Computed values

transition-state theory on rev-vdW-DF2//r2SCAN+rVV10 (no better than guessing on published processes) predicts that the initial uptake of bis(ethylcyclopentadienyl)ruthenium after the inhibitor 1,2-ethanedithiol (100 Pa; a full layer wherever it stays) on bare Ru(0001) versus methylated amorphous SiO2 (a model of SiOCH), with 2.8 Si-CH3 and 1.4 OH per nm² (precursor at 10 Pa) (remark: this method missed its lab check on sticking probabilities; first steps on ideal surfaces, not a film's selectivity; one patch of a glass that a learned potential made; the limits are for a further step that takes 1 s or no time; the slab may have a lower form; this approach missed its lab check on selectivity; uptake on Ru(0001) is rough; uptake on SiOCH may be too high) has a lower limit of log10 of the uptake rate on Ru(0001) over that on SiOCH (150 °C) of 9.6 and a upper limit of log10 of the uptake rate on Ru(0001) over that on SiOCH (150 °C) of 12.6.